Task: estimate the r2SCAN+rVV10 result for orthorhombic AgScSe2 in #56.
Answer: theoretical band gap 1.1 eV

Task: estimate the hybrid DFT (HSE06) result for hexagonal Li6AsI3 in #186.
Answer: theoretical band gap 2.6 eV

Q: What does hybrid DFT (HSE06) give for orthorhombic RaLu2O4 in #63?
A: The theoretical band gap is 4.4 eV.

Task: estimate the DFT (PBE) result for cubic SrCu3O4 in #223 (without spin polarization).
Answer: theoretical band gap 0.0 eV

Task: estimate the hybrid DFT (HSE06) result for hexagonal TlLaO2 in #194.
Answer: theoretical band gap 2.7 eV

Q: What does r2SCAN0 give for K3AcBr6 in R-3?
A: The theoretical band gap is 6.9 eV.

Q: What does DFT (PBE) give for MnS4 in P1?
A: The theoretical band gap is 0.1 eV.

Task: estimate the hybrid DFT (HSE06) result for orthorhombic Lu2InF7 in #35.
Answer: theoretical band gap 4.9 eV